DFT results

At the r2SCAN level, ordered Si0.5Ge0.5 (P6_3/mmc) (remark: doubtful: it includes the strain energy of another functional's geometry) shows a ΔH_f of 0.47 eV per atom.
At the PBE level, LuMgAlC2 (P-4m2) shows a ΔH_f of 0.02 eV per atom.
At the r2SCAN level, Nb3Ir3SnGeSi2 (Pm) shows a theoretical density of 10.58 g/cc, a mean nearest-neighbour distance of 2.493 Å, a lattice parameter a of 6.154 Å, a cell parameter along the b axis of 3.788 Å, a cell parameter along the c axis of 7.429 Å and an angle between the a and c axes of the conventional cell of 90.32 degrees.
At the HSEsol level, GeSi2 (C2/m) (-4.5% biaxial strain in the (001) plane) shows a calculated minimum direct band gap of 0.728 eV.